Simulation summary

crystal; symmetry; theory; softest optical mode frequency at q = 0 (negative if unstable) [cm⁻¹]
monoclinic Co6 Fe1 Pt2; C2/m; MACE-MPA-0 (machine-learned potential); 95.45
monoclinic Hf1 Ni3 Pd1 Sb4 Ti2; Pm; DFT (PBEsol); 70.48
rhombohedral As2 Ga4 N1 Sb1; R3m; PET-OMat-S (machine-learned potential); 39.34
monoclinic Ag2 Cu1 Fr1 S2; C2/m; GAM; 32.63